{"compound": "adsorbate-free Ru(0001)", "system": "F atom (in F5Mo; bonded to Mo, and to Ru of the surface; F-Mo 2.11 Å, F-surface Ru 2.16 Å; one of 2 alike) of the adsorbed product of the step MoF6 → MoF5* + F*, θ = 0.99 nm⁻²", "method": "PBEsol ΔSCF on r2SCAN+rVV10 geometries", "remark": "not checked against measurements; the product may have lower forms", "core-level F 1s binding-energy shift (relative to F bonded to Mo in gaseous MoF6, after adding the adsorbate-free surface's work function) [eV]": -4.47}
{"compound": "otherwise clean Si(001)-2×1, strained by +3.0% in its plane", "system": "reaction SiH2* → SiH* + H* (decomposition of an adsorbed fragment; the group's H moves to a surface Si atom that is bonded to its site) bridging neighbouring atoms of two dimers in one row (Si and Si), 2.51 nm² cell", "method": "transition-state theory on r2SCAN+rVV10", "remark": "this method missed its lab check on barriers; a bare dimer is flat rather than buckled in some state; a state with two lone dangling bonds may have a lower, spin-polarized form; on this stretched face a flat dimer may be lower; the reference surface isn't in its lowest form", "log10 of the rate constant of crossing the barrier in s⁻¹ (from the start of the path, 400 °C)": 6.6, "log10 of the rate constant of crossing the barrier in s⁻¹ (from the start of the path, 600 °C)": 8.1, "log10 of the rate constant of crossing the barrier in s⁻¹ (from the start of the path, 800 °C)": 9.1, "log10 of the rate constant of crossing the barrier in s⁻¹ (from the start of the path, 1000 °C)": 9.8}
{"compound": "a C dangling bond (backed by three Si) near the interface of SiO2 on the polar faces of 4H-SiC", "system": "0.9 Å into the 4H-SiC from interface 2, the C face, (000-1), of 4H-SiC against SiO2", "method": "r2SCAN", "remark": "one site in one model; the same calculation in HSE06 failed its lab check", "transition level above valence band of 4H-SiC (0/-1) [eV]": 1.47}
{"compound": "gaseous InCl3", "system": "name: indium trichloride", "method": "ωB97X-D3(BJ)", "harmonic wavenumber (mode 1 of 6 in ascending order) [cm-1]": 92, "harmonic wavenumber (mode 2 of 6 in ascending order) [cm-1]": 92, "harmonic wavenumber (mode 3 of 6 in ascending order) [cm-1]": 104, "harmonic wavenumber (mode 4 of 6 in ascending order) [cm-1]": 366, "harmonic wavenumber (mode 5 of 6 in ascending order) [cm-1]": 414, "harmonic wavenumber (mode 6 of 6 in ascending order) [cm-1]": 414}
{"compound": "gaseous Rh(Me-amd)(C2H4)⁻", "system": "doublet, anion of: (N,N'-dimethylacetamidinato)(ethylene)rhodium", "method": "ωB97X-D3(BJ)", "zero-point energy [eV]": 4.955}
{"compound": "the reaction CNH* → CN* + H* on Si-terminated IrSi(011) (axes b < a < c)", "method": "optB88-vdW//rev-vdW-DF2", "remark": "the same calculation in rev-vdW-DF2 missed its lab check", "activation barrier from the adsorbed reactant [eV]": 1.33}
{"compound": "gas-phase dissociative ionization e⁻ + V(O)Me3 → VMe3⁺ (rearranged) + O + 2 e⁻", "method": "ωB97M-V//ωB97X-D3(BJ)", "remark": "not checked against measurements; unsure, as CCSD(T) disagrees", "thermochemical threshold energy at 0 K [eV]": 12.77}
{"compound": "tungsten", "system": "Co_{W}–V_{W} complex, in the lowest-energy configuration along its migration path", "method": "r2SCAN", "local moment on the solute [μB]": 1.8, "change in the total moment from the defect [μB]": 2.0}
{"compound": "fluorinated wurtzite ZnO(10-10), with 11.9 F per nm²", "system": "reaction Zn* + 2 F* + Al(CH3)3(g) → Zn vacancy + ZnF(CH3)(g) + AlF(CH3)2(g) at a top Zn atom (originally bonded to 4 F and 1 O), 1.34 nm² cell", "method": "RPBE//r2SCAN+rVV10", "remark": "r2SCAN+rVV10 missed its lab check on which materials etch; the surface is metastable, as it has a lower form", "overall reaction energy per atom removed [eV]": -0.08}
{"compound": "AlN (wurtzite), Mg content 8.33% and Hf content 8.33% of cation sites", "system": "(0001) thin film under 0% biaxial strain, one quasirandom Al40Mg4Hf4N48 supercell, monodomain state", "method": "r2SCAN+rVV10", "clamped-ion piezoelectric constant e33 [C/m²]": -0.43, "internal-strain part of the piezoelectric constant e33 [C/m²]": 2.34, "clamped-ion elastic constant C33 [GPa]": 432}
{"compound": "corundum (alumina)", "system": "Ga_{Al}, spin-polarized, total moment 1 μB at charge state -1 and 0 μB at charge state -2", "method": "DD-r2SCAN", "remark": "one charge is never the lowest (negative U)", "mass-weighted displacement ΔQ between the charge states (-1/-2) [amu^½ Å]": 2.77, "largest displacement of an atom between the charge states (-1/-2) [Å]": 0.26}
{"compound": "a-Ga-Zn-O (cation ratio Ga:Zn = 1:1)", "system": "O atom (bonded to 1 Ga and 2 Zn; 2.60 Å from the defect) at an O vacancy holding one H (charge -1; as H on metal; the missing O was bonded to 2 Ga and 2 Zn; nearest metals Ga at 1.5 Å, Ga at 1.6 Å, Zn at 1.9 Å, Zn at 2.4 Å and Zn at 2.9 Å)", "method": "HSE06 on r2SCAN geometries", "remark": "such values missed their lab check; a learned potential made the glass; metals trap two of the electrons, and in HSE06 such forms are almost never as stable as charge +1", "quadrupole coupling C_Q of ¹⁷O [MHz]": 5.30}
{"compound": "amorphous InGaZnO4 (a-InGaZnO4)", "system": "Ga atom (bonded to 5 O; 3.77 Å from the defect) at an O vacancy (charge +2; the missing O was bonded to 1 Ga and 2 Zn; nearest metals Zn at 2.3 Å, Zn at 3.0 Å, Ga at 3.4 Å, Zn at 3.5 Å and Ga at 3.6 Å)", "method": "r2SCAN", "remark": "such values missed their lab check; a learned potential made the glass; includes a lasting rearrangement of the glass", "quadrupole coupling C_Q of ⁷¹Ga [MHz]": 12.8, "field-gradient asymmetry η": 0.53}
{"compound": "hydroxylated monoclinic ZrO2(-111) facet bearing 4.5 bridging OH groups per square nanometer", "system": "reaction [C4H9O]* + Ru(tmm)(CO)3 → [C4H9O]Ru(tmm)(CO)2* + CO (Ru(tmm)(CO)3 = tricarbonyl(trimethylenemethane)ruthenium) at a full inhibitor layer of butanal (bound by butanal + H* → C4H9O*; 3.0 per nm²), 1.33 nm² supercell", "method": "optB88-vdW//r2SCAN+rVV10", "remark": "not checked against measurements", "reaction energy (from the separated reactants to the adsorbed products) [eV]": 1.32}
{"compound": "cubic molybdenum", "space_group": "Im-3m", "system": "vacancy-trapped oxygen, oxygen with 5 Mo in its first coordination shell", "method": "RPBE on rescaled r2SCAN geometries", "remark": "not checked against measurements", "binding energy of interstitial O to the vacancy (positive if they attract, without zero-point energy) [eV]": 2.59, "binding energy of interstitial O to the vacancy (positive if they attract, with zero-point energy from r2SCAN) [eV]": 2.57}
{"compound": "model native oxide of Cu: Cu2O(100), bridging OH coverage 5.6 per nm²", "system": "reaction [C2H3O2]* + Ru(tmm)(CO)3 → [C2H3O2]Ru(tmm)(CO)2* + CO (Ru(tmm)(CO)3 = tricarbonyl(trimethylenemethane)ruthenium) at a full inhibitor layer of acetic acid (bound by AcOH + OH* → C2H3O2* + H2O; 5.6 per nm²), less one molecule per cell,, lateral cell area 1.43 nm², under 10 Pa of gas", "method": "transition-state theory on optB88-vdW//r2SCAN+rVV10", "remark": "not checked against measurements; an unconfirmed saddle; with estimated vibrations", "Arrhenius activation energy of the reaction from the adsorbed state (250 °C) [eV]": 2.08, "log10 of the rate constant of the reaction from the adsorbed state in s⁻¹ (250 °C)": -7.7, "log10 of the reverse rate constant in s⁻¹ (250 °C)": 7.7, "log10 of the reaction probability per collision (250 °C)": -18.0}
{"compound": "gas-phase reaction e + InF → F⁺ + In + 2e", "method": "r2SCAN-D4//ωB97X-D3(BJ)", "remark": "not checked against measurements", "thermochemical threshold energy at 0 K [eV]": 22.91}
{"compound": "rutile TiO2 with 2 Ti replaced by Zn and 2 oxygen vacancies in a supercell of 8 formula units", "system": "lowest-energy configuration found, relaxed to zero stress, space group P1, parent rutile axes with a ≤ b", "method": "LDA", "remark": "not checked against measurements; the rutile cell is probably only metastable; undoped rutile TiO2 comes out much too soft; includes local shifts around the defects", "mean polar displacement of Ti along a [Å]": 0.004, "mean polar displacement of Ti along b [Å]": 0.117, "mean polar displacement of Ti along c [Å]": 0.129}
{"compound": "Si3N4", "system": "recoiling Si atom, β-Si3N4 structure, bonded to 4 N, 182-atom cell at 0 K, kicked along [-0.23 -0.31 0.54 1], 41° from pointing at a bonded neighbour, on a line that passes 0.8 Å from the N atom 3.8 Å ahead, one trajectory after a recoil of 56.3 eV", "method": "HSE06 on r2SCAN geometries", "remark": "not checked against measurements; run without spin, though a magnetic state lies lower", "energy stored in the relaxed damage [eV]": 15.90}
{"compound": "gas-phase reaction AlH3(NHMe2) → AlH3 + HNMe2", "method": "a collision-limit estimate on PBE0-D3(BJ)", "remark": "not checked against measurements", "log10 of an upper bound on the high-pressure rate constant in s⁻¹ (200 °C)": 2.5, "log10 of an upper bound on the high-pressure rate constant in s⁻¹ (300 °C)": 5.0, "log10 of an upper bound on the high-pressure rate constant in s⁻¹ (400 °C)": 6.8}
{"compound": "S substituting for Si at the coincidence interface of Si-terminated NiSi2(111) with Ti-terminated TiN(111)", "system": "areal solute density 1/0.88 nm⁻², commensurate 7:12 surface cells, θ = 10.9°, ε(TiN) = -2.8%, -2.8%", "method": "r2SCAN", "remark": "this method missed its lab check; an idealized interface, with no sites tried inside the TiN; the conductor would break within itself first", "Rice-Wang change in the work of separation per solute atom (negative if embrittling) (solute on the TiN fracture surface) [eV]": -2.91, "change in the work of separation per area (solute on the TiN fracture surface) [J/m²]": -0.53}
{"compound": "cubic titanium nitride", "space_group": "Fm-3m", "system": "migration of the Cl interstitial, stable configuration: substitutional Cl plus the N it ejects, evaluated at the highest-energy saddle for three-dimensional diffusion, 4 N and 4 Ti around Cl, host N shifted out of lattice positions", "method": "r2SCAN", "Bader charge of Cl [e]": -0.62, "Bader volume of Cl [Å³]": 12.5}
{"compound": "gas-phase reaction HfCl3 → HfCl2 + Cl", "method": "a collision-limit estimate on CCSD(T)//PBE0-D3(BJ)", "remark": "not checked against measurements", "log10 of an upper bound on the high-pressure rate constant in s⁻¹ (200 °C)": -37.5, "log10 of an upper bound on the high-pressure rate constant in s⁻¹ (300 °C)": -28.1, "log10 of an upper bound on the high-pressure rate constant in s⁻¹ (400 °C)": -21.5}
{"compound": "Al", "space_group": "Fm-3m", "system": "cleavage through a sheet of Os on Al sites in the (111) plane, 3.63 Os per nm² or 1 per 4 primitive cells of the plane, neutral cell, cut between atomic planes 2.30 Å apart, with Os in the crystal before cleaving", "method": "r2SCAN", "Bader charge of Os [e]": -4.21, "shortest Os-Al distance [Å]": 2.712, "expansion normal to the sheet [Å]": -0.21}
{"compound": "gaseous WO2Br", "system": "name: bromodioxotungsten", "method": "ωB97X-D3(BJ)", "harmonic wavenumber (mode 1 of 6 in ascending order) [cm-1]": 86, "harmonic wavenumber (mode 2 of 6 in ascending order) [cm-1]": 144, "harmonic wavenumber (mode 3 of 6 in ascending order) [cm-1]": 262, "harmonic wavenumber (mode 4 of 6 in ascending order) [cm-1]": 365, "harmonic wavenumber (mode 5 of 6 in ascending order) [cm-1]": 1019, "harmonic wavenumber (mode 6 of 6 in ascending order) [cm-1]": 1078}
{"compound": "amorphous In-Ga-Zn oxide (In:Ga:Zn = 1:2:1)", "system": "In atom (bonded to 5 O; 3.81 Å from the defect) at an O vacancy (charge +2; the missing O was bonded to 2 Ga and 1 Zn; nearest metals Zn at 2.2 Å, Ga at 2.3 Å, Ga at 2.3 Å, Ga at 3.0 Å and Ga at 3.2 Å)", "method": "HSE06 on r2SCAN geometries", "remark": "such values missed their lab check, which had only other elements; a learned potential made the glass; the sign means little, as η is near 1", "quadrupole coupling C_Q of ¹¹⁵In [MHz]": -281}
{"compound": "tetragonal La:ZrO2 (space group P42/nmc) with 12.5% La on the cation sublattice, 3.12% compensating vacancies on the O sublattice and sequential dopant filling of adjacent cation layers perpendicular to the polar phase's c axis", "system": "Zr28La4O62 cell at its equilibrium lattice parameters", "method": "PBEsol", "remark": "the same calculation in r2SCAN+rVV10 missed its lab check; the tetragonal cell is distorted, and is tetragonal only on average", "energy relative to the monoclinic phase [meV per formula unit]": -35.5}
{"compound": "dissociation step cyclo[C(CH2CH3)(SiH2)CHCHCHCH]_ads → CpEt_ads + SiH2_ads on the NiSi(111) slab with Ni and Si in its terminating layer", "method": "rev-vdW-DF2", "remark": "not checked against measurements", "reaction energy (each species adsorbed separately) [eV]": -0.72}
{"compound": "HfO2 (polar orthorhombic Pca2₁) doped with Sr on 3.12% of the cation sublattice and charge-balanced by vacancies on 1.56% of O sites", "system": "single-domain (001) epitaxial film at +2% in-plane biaxial strain, single Hf31SrO63 SQS, 1 ∥ long axis, 3 ∥ polarization defined relative to the fluorite phase", "method": "PBEsol", "remark": "not checked against measurements", "piezoelectric constant d33,f of a clamped film (along its normal) [pm/V]": -6.06}
{"compound": "amorphous 1:1:2 indium-gallium-zinc oxide", "system": "In atom (bonded to 5 O; 2.71 Å from the defect) at interstitial H (charge +1; as a hydroxyl; nearest metals In at 2.5 Å, Zn at 2.5 Å, In at 2.7 Å, In at 2.7 Å and Zn at 2.7 Å)", "method": "HSE06 on r2SCAN geometries", "remark": "such values missed their lab check, which had only other elements; a learned potential made the glass", "quadrupole coupling C_Q of ¹¹⁵In [MHz]": 204}
{"compound": "wurtzite GaN alloyed with Lu at 8.33% of the cation sites", "system": "(0001) film, in-plane biaxial strain +1%, a single quasi-random Ga44Lu4N48 configuration", "method": "PBEsol", "remark": "not checked against measurements", "longitudinal sound speed along c at open circuit [km/s]": 7.02}
{"compound": "the gas-phase dissociative electron attachment e⁻ + MoOClBr → MoClBr + O⁻", "method": "ωB97M-V//ωB97X-D3(BJ)", "remark": "not checked against measurements; unsure, as CCSD(T) disagrees", "thermochemical threshold energy at 0 K [eV]": 5.04}